Computed values

We ran derived from r2SCAN and from the RPA on formation and cohesion (on r2SCAN's orbitals) on α-zirconium monosilicide in Pnma and found that its −ΔHf/V from the RPA is 8.42 kJ/cm³.
We ran derived from r2SCAN+rVV10 and from the RPA on formation and cohesion (on r2SCAN's orbitals) on cadmium(II) telluride (CdTe) and found that its −ΔHf/V from the RPA is 2.43 kJ/cm³.
When Pd6Tl2B in P4/mmm is calculated with derived from r2SCAN and from the RPA on formation and cohesion (on r2SCAN's orbitals), the −ΔHf/V from the RPA is 2.81 kJ/cm³.